Simulation summary

AgRh3Ni3Pt2 [Cm] by vdW-DF-cx → net magnetic moment 0.4 μB/atom
Sr2Pt3NiAl4 [C222], substitutional hafnium impurity at the strontium site (HfSr), 1/6 substitution by rev-vdW-DF2 → density of states within about 0.4 eV of the Fermi level 0.577 states/eV per atom
SrAl2Te4 [Cccm], neutral aluminum-site vacancy (VAl), 28-atom host supercell by r2SCAN → mean outward shift of the defect site's first shell of neighbours -0.140 Å, largest shift of a host atom 0.609 Å
PdNb2S6 [C2/m], Cl substituting for S (site 1 of 3), 5.56% Cl by LDA → density of states within about 0.4 eV of the Fermi level 0.196 states/eV per atom
CaCr2B6 [Immm] by r2SCAN → density of states within about 0.4 eV of the Fermi level 0.405 states/eV per atom
chalcopyrite CuInS2, substitutional hafnium impurity at the copper site (HfCu), 1/8 substitution by HSE06 → substitution energy 1.8 eV
Co3PtNi2 [P3m1], (11-20) face, film 6.4 angstroms in thickness by PBEsol → work function 4.7 eV
Sr3Pd2Al9 [Immm], substitutional tin impurity at the aluminum site (SnAl) (4-fold site), doped with 5.56% tin by OFR2 → density of states within about 0.4 eV of the Fermi level 0.393 states/eV per atom
YAu2Ga2 [P4/nmm], (100) face, film 4.3 angstroms in thickness by MS1 (remark: doubtful: it includes the strain energy of another functional's geometry) → surface energy 1.1 J/m2
In2ZrCl6 [C2/m], (001) face, film 22.9 angstroms in thickness by SOGGA (remark: doubtful: it includes the strain energy of another functional's geometry) → surface energy 0.0 J/m2
LaPdSn [Pnma], (001) face, film 4.0 angstroms in thickness by HSE06 → density of states within about 0.2 eV of the Fermi level 0.612 states/eV per atom
Ba3Nb2TiO9 [P-3m1], neutral Ti-on-Nb antisite, 30-atom cell, from the pure elements by HSE06 (remark: doubtful: it includes the strain energy of another functional's geometry) → formation energy -1.6 eV
Ag3Pt2Cu3 [C2/m] by vdW-DF2 → density of states within about 0.4 eV of the Fermi level 0.333 states/eV per atom
Ta3Mo2Rh [Cmmm], (010) surface, 13.4 Å film by HSE06 → calculated band gap 0.0 eV
Cd3Hg2S3Se2 [C2] by r2SCAN → calculated widest gap near the Fermi level 0.599 eV, calculated gap between filled and empty levels 0.599 eV
LaYPS [R3m], (11-20) face, film 6.1 angstroms in thickness by PBEsol → surface energy 1.4 J/m2
YZrSb [I4/mmm] by HSE06 → density of states within about 0.4 eV of the Fermi level 0.801 states/eV per atom
Nb3Ir [Pm-3n], substitutional manganese impurity at the iridium site (MnIr), 1/8 substitution by HSE12s → density of states within about 0.4 eV of the Fermi level 0.439 states/eV per atom
Zn2GeSe4 [I-42d] by r2SCAN → hole mass (harmonic mean over directions) 1.628 m_e
Zr2PdAl, (110)-oriented film, film thickness ~11 Å by LDA → work function 4.1 eV
Pb3Sn3S2Se4 [P-3m1], (10-10) surface, 10.9 Å film by optB86b-vdW → calculated band gap 0.5 eV
TiTaSb [I4/mmm], neutral titanium-site vacancy (VTi), 30-atom host supercell by r2SCAN+SOC → density of states within about 0.4 eV of the Fermi level 0.619 states/eV per atom
SnGe5 [P3m1], neutral antisite germanium on the tin sublattice (GeSn) (site 1 of 2), Sn-rich environment, 48 atoms per supercell by r2SCAN+rVV10+SOC → formation energy -0.2 eV
Rb2LaBiS4 [P2/m], Ti substituting for La, 1 in 4 by HSE06 → calculated gap between filled and empty levels 2.112 eV, net spin moment of the cell 1 μB, largest spin moment on one atom 0.905 μB